Computed values

[r²SCAN+rVV10] wurtzite Al0.75Y0.25N(0001) film sandwiched between Ta-terminated TaN(111) electrodes under short-circuit conditions, 8 cation planes thick, ordered alloy with zigzag chains of the rarer cation, rock-salt TaN strained to fit the film, abrupt single-domain model, at the interface that the polarization points away from (remark: not checked against measurements; the electrode is strained by up to 7.8%; an electrode reconstructed): areal density of contacts from the film's Y to the electrode's Ta = 8.1 per nm², shortest length of contacts from the film's Y to the electrode's Ta = 3.19 Å, mean length of contacts from the film's Y to the electrode's Ta = 3.23 Å